Simulation summary

According to r2SCAN, Bi3O6Sc (R-3) has a calculated Eg of 2.8 eV.

According to r2SCAN, N2Sc3 (R-3m) has a volume per atom of 14 Å^3/atom.

According to r2SCAN, InIrO4 (P2/c) has a density of 8.72 g cm⁻³, an energy relative to competing phases of 81 meV per atom, a cohesive energy of the solid of 4.65 eV/atom and a density of states at the Fermi level of 0.37 per eV per atom.

At the r2SCAN level, CaLa2NSn (P4/mmm) shows a shear modulus of 47 GPa and an E-modulus of 114 GPa.

According to r2SCAN, LaCrSe3 (Pnma) has a volume per atom of 23 Å^3/atom.

At the PBEsol+DMFT at 600 K with a fixed double counting, paramagnetic level, Fe8Ge (I4/mmm) shows a calculated paramagnetic-phase band gap from dynamical mean-field theory of 0.0 eV, a m*/m_DFT from DMFT of 4.16, a DMFT electronic specific heat coefficient per formula unit of 228.6 mJ/(mol K²), a maximum root-mean-square z component of the instantaneous local moment in DMFT of 2.37 μ_B and a largest long-lived local moment along one axis in paramagnetic DMFT of 1.79 μ_B.

According to r2SCAN, CoNiY(1 0 1) surface (Imma) has a specific surface energy of 1.7 J m⁻².

According to r2SCAN, CoLiSiTi (F-43m) has a bulk modulus K of 163 GPa.

According to r2SCAN, ErGe2Mn2(1 0 3) surface (I4/mmm) has a specific surface energy of 1.0 J m⁻².

At the r2SCAN level, BaCo5P3 (Cmcm) (remark: the magnetic order is undecided) shows a magnetic moment of 0.3 μ_B/atom.

According to r2SCAN, AlGeP (P3m1) has a density of 3.38 g cm⁻³, an energy relative to competing phases of 63 meV per atom and a cohesive energy of the solid of 4.05 eV/atom.

At the r²SCAN+rVV10 level, CrTe4V2 (Cm) shows a density of 6.47 g cm⁻³, an energy relative to competing phases of 3 meV per atom, a cohesive energy of the solid of 3.93 eV/atom and a density of states at the Fermi level of 0.33 per eV per atom.